First-principles data

SnZrSe₄, two-dimensional crystal by DFT-PBE → electronic DOS in a window of about ±0.4 eV centered on the Fermi energy 0.236 states/eV per atom
brezinaite (Cr3S4) (space group C2/m), (001) surface, 5.4 Å film by PW91 (remark: doubtful) → vacuum work function 5.24 eV
Zr₄CN (space group Cmmm) by DFT-PBEsol (remark: without LO-TO splitting) → ω_max(Γ) 595 cm⁻¹
Mo₂TaS₅Se (space group Cm), two-dimensional crystal, 1L by r²SCAN+rVV10 (remark: doubtful) → vacuum work function 5.99 eV